Computed values

Formula	Case	Theory	Remark	Distance between the attacked Si and the attacking H of the molecule [Å]
amorphous Si₄₄N₆₂H₂₆ (a model of SiN:H at 20 at.% H concentration)	reaction Si-H + H2 → Si-H + H2 of one molecule with one Si-H bond, at one 1.49 Å bond picked for a low transition state, with the attacked Si bonded to 1 H and 3 N, and the leaving H to 1 Si, in the product	r2SCAN+rVV10	the glass is a bond-switching model	1.49
organosilicate glass (SiCOH) with one methyl group to three Si (modelled as Si30C10O55H30)	reaction Si-CH3 + H2 → Si-H + CH4 of one molecule with one Si-CH3 bond, at one 1.84 Å bond picked as typical, with the attacked Si bonded to 3 O and 1 C, and the leaving C to 3 H and 1 Si at angles of 111°, 111° and 111° to the bond, in the product	r2SCAN+rVV10	the glass is a bond-switching model	1.47